Simulation summary

Calculations on an adlayer of vtms on Al/Cu-terminated θ-CuAl2(101) (1.88 nm² cell, vtms: vinyltrimethylsilane, SiC5H12) with rev-vdW-DF2 (remark: not checked against measurements) yield a ΔE_ads per adsorbate (mean, 0.5 nm^-2, negative = exothermic) of -0.87 eV, a ΔE_ads per adsorbate (mean, 1.1 nm^-2, negative = exothermic) of -0.86 eV, a ΔE_ads per adsorbate (mean, 1.6 nm^-2, negative = exothermic) of -0.87 eV, a ΔE_ads per adsorbate (mean, 2.1 nm^-2, negative = exothermic) of -0.91 eV and a ΔE_ads per adsorbate (mean, 2.7 nm^-2, negative = exothermic) of -0.81 eV.

With HSE06 ΔSCF on r2SCAN+rVV10 geometries, we obtain for a surface Ti atom (bonded to 5 O, and to N of the adsorbate; 0.7 Å below the adsorbate-free surface's top heavy atom; one of 2 alike) beside intact adsorbed SiH(NMe2)3 on bare anatase TiO2(101) (coverage 0.86 per nm²) (remark: its lab check passed, but had no case like this; at best metastable, as a reacted form is lower; less sure, as electrons probably drifted into a level that the hole pulls down; less sure for a transition metal in a compound) a Ti 2p3/2 BE shift from the substrate signal of -0.12 eV.